DFT results

Calculations on TaNb2C3 [No. 12] (C2/m ordering) with PET-OMat-S (machine-learned potential) yield a heat of formation of -0.57 eV atom⁻¹.

Calculations on 1T-HfSe2 [P-3m1] (+0.5% biaxial strain in the (0001) plane) with PBE+D3(BJ) (remark: without LO-TO splitting) yield a maximum zone-center phonon frequency (no LO-TO splitting) of 218 1/cm.